Simulation summary

According to PBE, a substitutional Sb impurity at the Cu site (Sb_Cu) in a sheet of SnCuO2 (25% Sb doping) (remark: doubtful: the average over energy may be far from the value at the Fermi level itself, and can even change the other way) has an average DOS within approximately ±0.4 eV of the Fermi level of 0.177 states/eV per atom.
At the LDA level, Au3CdPb [P3m1] shows an average DOS within approximately ±0.4 eV of the Fermi level of 0.310 states/eV per atom.
At the WC level, ordered Hf0.75Zr0.25N [I4/mmm, no. 139] shows an average DOS within approximately ±0.4 eV of the Fermi level of 0.309 states/eV per atom.
At the PBEsol level, YP2 [Pnma, no. 62] shows an average DOS within approximately ±0.4 eV of the Fermi level of 0.449 states/eV per atom.
At the PBEsol level, a neutral Ru vacancy (V_Ru) in RuCuAg [I4mm, no. 107] (cell size N_atoms = 27) shows an average DOS within approximately ±0.4 eV of the Fermi level of 0.803 states/eV per atom.
According to PBEsol, As substituting for Si (8-fold site) in BaIn4Si3 [P4/mmm] (16.7% As) has an average DOS within approximately ±0.4 eV of the Fermi level of 0.452 states/eV per atom.
According to PBE, Mg17La2 [P6_3/mmc, no. 194] has an average DOS within approximately ±0.4 eV of the Fermi level of 0.467 states/eV per atom.
According to r²SCAN+rVV10, a neutral Hf vacancy in HfZrSe2Te2 [P3m1] (24-atom cell) (remark: doubtful: the cell, or its vacuum, may be too small for this result) has an average DOS within approximately ±0.4 eV of the Fermi level of 0.206 states/eV per atom.
At the vdW-DF2 level, HfNbIr2O8 [C2/m, no. 12] shows an average DOS within approximately ±0.4 eV of the Fermi level of 0.302 states/eV per atom.
According to PBE, a substitutional Fe impurity at the Ni site (Fe_Ni) in Pt2PdNiSi4 [Pm, no. 6] (substitution level 1/4) has an average DOS within approximately ±0.4 eV of the Fermi level of 0.285 states/eV per atom.
According to r²SCAN+rVV10, alpha-SnO has an average DOS within approximately ±0.4 eV of the Fermi level of 0.044 states/eV per atom, an arithmetic mean of the Voigt and Reuss shear moduli of 30.17 GPa, a modulus of elasticity (Hill average) of 73.54 GPa, an elastic modulus C11 of 105.7 GPa, an elastic modulus C12 of 91.08 GPa and an elastic modulus C13 of 12.31 GPa.
According to PBEsol, Ti3MoSi4 [Pmmm, no. 47] (at a (010) biaxial strain of -1.5%, indices referred to the ordered structure's axes) has an average DOS within approximately ±0.4 eV of the Fermi level of 0.608 states/eV per atom.
According to LAK, Hf5C3N2 [C2/m, no. 12] has an average DOS within approximately ±0.4 eV of the Fermi level of 0.207 states/eV per atom.
According to PBE, a substitutional P impurity at the C site (P_C) in HfC [I4/mmm, no. 139] (+1% equibiaxial strain parallel to (001), P doping level 25%) has an average DOS within approximately ±0.4 eV of the Fermi level of 0.202 states/eV per atom.
According to LDA, MoSi2C3 [P3m1] has an average DOS within approximately ±0.4 eV of the Fermi level of 0.300 states/eV per atom.
At the PBE level, Laves phase CsBi2 [Fd-3m] (remark: doubtful) shows an average DOS within approximately ±0.4 eV of the Fermi level of 0.362 states/eV per atom.
At the MS2 level, Sr2ZrRuO6 [I4/m, no. 87] shows an average DOS within approximately ±0.4 eV of the Fermi level of 0.253 states/eV per atom, a spin polarization P close to the Fermi level of -97.73 % and a max. atomic spin moment m_s of 1.419 Bohr magnetons.
According to PBEsol, TiNbAlC [P-3m1, no. 164] has an average DOS within approximately ±0.4 eV of the Fermi level of 0.347 states/eV per atom.
According to r2SCAN, neutral antisite Nb on the Mo sublattice (Nb_Mo) (site 3 of 3) in NbMo3S8 [Pmm2, no. 25] (cell size N_atoms = 24) (remark: doubtful) has an average DOS within approximately ±0.4 eV of the Fermi level of 0.346 states/eV per atom.
At the WC level, CuNi3Zn4 [I4/mmm] (under +1.6% of biaxial strain in the (001) plane) shows an average DOS within approximately ±0.4 eV of the Fermi level of 0.397 states/eV per atom.
According to TPSS, Ti4CrWN6 [C2/m, no. 12] has an average DOS within approximately ±0.4 eV of the Fermi level of 0.435 states/eV per atom, a spin polarization P close to the Fermi level of -5.39 % and a max. atomic spin moment m_s of 2.135 Bohr magnetons.
According to r2SCAN, a neutral Zr vacancy (next to 4 C and 2 N) in Zr4C3N [Pm-3m] (32-atom cell) has an average DOS within approximately ±0.4 eV of the Fermi level of 0.183 states/eV per atom.
According to PBEsol, a neutral Sn vacancy (V_Sn) (next to 1 Si and 3 Sn) in ordered Si0.5Sn0.5 [R3m, no. 160] (cell size N_atoms = 32) has an average DOS within approximately ±0.4 eV of the Fermi level of 0.259 states/eV per atom.
At the LDA level, a neutral Nb vacancy (V_Nb) in TaNbN [P3m1, no. 156] (cell size N_atoms = 27) shows an average DOS within approximately ±0.4 eV of the Fermi level of 0.405 states/eV per atom.